{"compound": "Al2Ga3N4P", "space_group": "Cm", "system": "under biaxial strain of -2% in the (010) plane", "method": "PET-OMat-S (machine-learned potential)", "lowest optical phonon at the zone centre (negative if imaginary) [cm⁻¹]": 102.9}